According to DFT (r2SCAN), the (101) facet of cesium copper fluoride CsCuF3 (#127) (11.7 Å slab) (remark: doubtful) has a net moment of 0.20 μB/atom.
At the DFT (r2SCAN) level, the (010) surface of Sr2GaSbP (P21/m) (6.6 Å film) shows a work function of 3.61 eV.
At the hybrid DFT (HSE06) level, a neutral gallium vacancy (V_Ga) in NbPt6Ga intermetallic (#123) (32 atoms per supercell, pure elements as reference) (remark: doubtful: it includes the strain energy of another functional's geometry) shows a defect formation energy of 2.48 eV.
According to rVV10, a sheet of In2S2Se (R-3m) (2 layers) (remark: doubtful: the cells may differ in a second way, such as a distortion that only some of them made, so their differences needn't come from the stated change) has an electron affinity of 5.73 eV.